dangling bond on a Ge atom back-bonded to two Ge and one Si, near the interface between SiO2 and unstrained Si0.25Ge0.75(001), 0.5 Å into the Si0.25Ge0.75 from interface 2, total charge 0, reaction: Ge• + NH3 → Ge-NH2 + H | r2SCAN (remark: one path at one site in one model; the bonds that change differ from those named; the released atom ends up bonded, not free; the reactants have a lower arrangement; only H's modes are counted; not checked against measurements) | forward-barrier shift from zero-point motion with hydrogen -0.208 eV | ZPE correction to the forward barrier (D) -0.147 eV | zero-point energy correction to the reverse barrier for hydrogen -0.080 eV | ZPE correction to the reverse activation energy (D) -0.056 eV | change in reaction energy due to zero-point energy, for hydrogen -0.128 eV | zero-point vibrational energy (ZPVE) correction to the energy of reaction, deuterium case -0.091 eV